First-principles data

K2Ga2O(BO3)2 (#150) was studied in r²SCAN, where its occupation n_3p per K atom equals 6.0, its occupied K 3p band centre relative to the VBM equals -11.13 eV, its occupation n_4s per Ga atom equals 0.5, its occupied Ga 4s band centre relative to the VBM equals -6.17 eV, its occupation n_4p per Ga atom equals 0.8 and its occupied Ga 4p band centre relative to the VBM equals -3.55 eV. Within r²SCAN, Sc2Ni2Sn (Immm) is found to have a density of states at the Fermi level of 0.62 per eV per atom. LaIrPO (#129) was studied in r²SCAN, where its principal component of the electric field gradient at the lanthanum site equals 2.25 ×10²¹ V/m², its quadrupole asymmetry parameter for lanthanum equals 0.00, its absolute value of the nuclear quadrupole coupling constant of lanthanum equals 11.2 MHz, its highest NQR transition frequency for La equals 2.40 MHz, its principal component of the electric field gradient at the phosphorus site equals -3.95 ×10²¹ V/m² and its quadrupole asymmetry parameter for phosphorus equals 0.00. Within r2SCAN+rVV10, Cs2PdSb2 (#63) is found to have an E_above_hull of 0.0 meV/atom, a crystal binding energy relative to isolated atoms of 2.94 eV atom⁻¹, a mass per unit volume of 5.32 g/cc and a spin-orbit-corrected formation energy per atom of -0.623 eV atom⁻¹. Within HSE06, La2CeBr6 (#12) (remark: HSE06 closes the semilocal gap, though in our runs on magnetic salts it nearly always widened so narrow a gap, so its electrons may have settled in another state) is found to have a calculated band gap of 0.00 eV. SrCaCu2O4 (I4/mmm) was studied in r2SCAN shifted to the HSE06 gap, where its calculated absorption threshold measured from the band-gap energy equals 0.81 eV, its photon energy hν at the 10 per micron onset of direct absorption equals 3.10 eV, its direct-transition absorption coefficient α(589 nm) equals 0.00 per μm and its maximum theoretical PV efficiency for a 0.5-micrometer-thick absorber (direct absorption only) equals 2.6 %. hexagonal Laves phase FeBe2 was studied in r²SCAN, where its ratio of absorption cross-section to particle volume for a small sphere suspended in water at wavelengths of 400 to 700 nm equals 14 μm²/μm³ and its ratio of absorption cross-section to particle volume for a small sphere suspended in water at wavelengths of 700 to 1350 nm equals 5.1 μm²/μm³. C7H6N2O8 (#5) was studied in r2SCAN+rVV10, where its ∂Eg/∂p equals -128 meV/GPa, its calculated volume deformation potential of the band gap aV equals 2.28 eV, its calculated volume deformation potential of the minimum direct band gap equals 1.80 eV and its bulk modulus (K) equals 17.8 GPa. Within r²SCAN, Hf6RhBi2 (#189) is found to have an imaginary part of the interband dielectric function at 0.5 eV of 36, an imaginary part of the interband dielectric function at 0.75 eV of 34, an imaginary part of the interband dielectric function at 1 eV of 26, an imaginary part of the interband dielectric function at 1.25 eV of 28, an imaginary part of the interband dielectric function at 1.5 eV of 30 and an imaginary part of the interband dielectric function at 2 eV of 21. Within r2SCAN+rVV10, C10H14O5 (#2) is found to have an average QTAIM charge of C of 0.39 e, an average QTAIM charge of H of 0.14 e and an average QTAIM charge of O of -1.18 e. Within r²SCAN, V2RhPd2 (#139) is found to have an imaginary part of the interband dielectric function at 3 eV of 21 and an imaginary part of the interband dielectric function at 5 eV of 8.2. Within r²SCAN, SrLaCu4 (#47) is found to have an average Bader volume of Sr of 19.1 Å³, an average Bader volume of La of 23.6 Å³ and an average Bader volume of Cu of 21.3 Å³. Within r²SCAN, Ce2PuS6 (#71) is found to have a largest spin magnetic moment in an atom-centered sphere of 4.10 Bohr magnetons. Within r2SCAN+rVV10, rock-salt terbium bismuthide is found to have a ratio of absorption cross-section to particle volume for a small sphere suspended in water at wavelengths of 400 to 700 nm of 12 μm²/μm³ and a ratio of absorption cross-section to particle volume for a small sphere suspended in water at wavelengths of 700 to 1350 nm of 4.7 μm²/μm³. Within r²SCAN, Cs2RbRuO4 (#5) is found to have an E_above_hull of 39 meV/atom, a crystal binding energy relative to isolated atoms of 3.88 eV atom⁻¹ and a mass per unit volume of 4.67 g/cc. AsP (R-3m) was studied in r2SCAN+rVV10, where its minimum arsenic–phosphorus bond distance d_min equals 2.39 Å.